r2SCAN predicts that the (010) surface of NaNd(SeO4)2 (#2) has an adsorption energy for H2O bound to a cationic metal or metalloid centre of -1.05 eV, an adsorption energy for NH3 bound to a cationic metal or metalloid centre of -1.10 eV and an adsorption energy difference (H2O minus NH3) at a metal or metalloid cation site of 0.05 eV. r2SCAN+U predicts that the (110) surface of VSi2O6 (#15) has an adsorption energy for H2O bound to a cationic metal or metalloid centre of -1.00 eV, an adsorption energy for NH3 bound to a cationic metal or metalloid centre of -1.08 eV and an adsorption energy difference (H2O minus NH3) at a metal or metalloid cation site of 0.09 eV. r2SCAN+U predicts that the (121) surface of DyVO3 (Pnma) (remark: with the H2O split) has an adsorption energy for H2O bound to a cationic metal or metalloid centre of -1.90 eV and an adsorption energy difference (CO minus H2O) at a metal or metalloid cation site of 1.04 eV. r2SCAN+U with 6 eV on W gives the (100) surface of barium chromium tungsten oxide Ba2CrWO6 (#139) (on: cation, u: W 6) (remark: with the H2O split) an adsorption energy for H2O bound to a cationic metal or metalloid centre of -2.27 eV.